DFT results

According to SG4, the (101) surface of Hf5Fe4Cu (P4/mmm) (t_film = 9.1 Å) (remark: doubtful: it includes the strain energy of another functional's geometry) has a surface energy of 2.9 J m-2.

According to r2SCAN+rVV10, the (11-20) surface of Ta2MoCrN4 (P-6m2) (t_film = 7.1 Å) has a surface energy of 2.9 J m-2.

At the r²SCAN level, the (110) surface of Sr3BeN2O (P4/mmm) (t_film = 10.6 Å) shows a surface energy of 0.6 J m-2.

According to r²SCAN, the (100) surface of FeRhPd (P4/nmm) (t_film = 6.7 Å) (remark: doubtful: it includes the strain energy of another functional's geometry) has a surface energy of 2.0 J m-2.

According to r²SCAN, the (11-20) surface of InSn (P-6m2) (t_film = 4.9 Å) (remark: doubtful: it includes the strain energy of another functional's geometry) has a surface energy of 0.3 J m-2.

According to HSE, the (10-10) surface of CoAg2Cu3 (P-3m1) (t_film = 9.2 Å) (remark: doubtful: it includes the strain energy of another functional's geometry) has a surface energy of 1.1 J m-2.

According to GGA-PBEsol, the (100) surface of Ca3Pd2Au7 (C2/m) (t_film = 4.5 Å) has a surface energy of 1.0 J m-2.

At the r²SCAN level, the (100) surface of NaMg2AlSe4 (I-42m) (t_film = 9.4 Å) shows a surface energy of 0.7 J m-2.